Calculated properties

## SrNi2Sn (P6_3/mmc, No. 194)
r²SCAN results
L*: 74
CIELAB a*: -8
colour coordinate b*: 2
CIELAB chroma C*: 8

## NiRhIr6 (P4/mmm, No. 123)
r²SCAN results
electric field gradient Vzz at Ni: -0.64 ×10²¹ V/m²
η of the EFG at Ni: 0.00
unsigned quadrupole coupling constant (QCC) of Ni: 2.51 MHz
highest-frequency Ni NQR line: 1.26 MHz
electric field gradient Vzz at Rh: 0.64 ×10²¹ V/m²
η of the EFG at Rh: 0.00